Mg4KSb3 (P4/mmm, tetragonal) / LDA / ΔE_f -0.48 eV/atom